{"compound": "FeCoSi", "space_group": "Pnma", "system": "Ge substituting for Si, 1 in 8", "method": "r²SCAN", "density of states within about 0.4 eV of the Fermi level [states/eV per atom]": 0.703, "spin polarisation near the Fermi level [%]": -47.56, "net spin moment of the cell [μB]": 23.26, "largest spin moment on one atom [μB]": 2.528}
{"compound": "Sc2SiS (11-20)", "space_group": "R-3m", "system": "7.4 Å film", "method": "DFT-LDA", "remark": "doubtful: it includes the strain energy of another functional's geometry", "surface energy [J/m²]": 1.58}
{"compound": "YWO4 (yttrium tungsten oxide)", "space_group": "C2/c", "system": "(010) facet, 10.9 Å film", "method": "SG4", "remark": "doubtful: it includes the strain energy of another functional's geometry", "surface energy [J/m²]": 0.77}
{"compound": "InAu5Sb2", "space_group": "P21/m", "method": "GGA-PBEsol", "density of states within about 0.4 eV of the Fermi level [states/eV per atom]": 0.353}
{"compound": "lithium azide (LiN3)", "space_group": "C2/m", "method": "PET-OMat-S (machine-learned potential)", "volume [Å³ per atom]": 11.1}
{"compound": "TiVN (titanium vanadium nitride)", "space_group": "P3m1", "system": "(11-20) facet, 8.7 Å film", "method": "GGA-PBEsol", "work function [eV]": 3.37}
{"compound": "ScRh3Si7 (scandium rhodium silicide)", "space_group": "R-3c", "system": "Ga substitutional on Si (9-fold site), 1 in 28", "method": "GGA-PBEsol", "density of states within about 0.4 eV of the Fermi level [states/eV per atom]": 0.129}
{"compound": "Al3AsSb2", "space_group": "I-4m2", "system": "neutral As vacancy, 54-atom cell", "method": "r²SCAN", "remark": "doubtful", "net spin moment of the cell [μB]": 0.500, "largest spin moment on one atom [μB]": 0.039}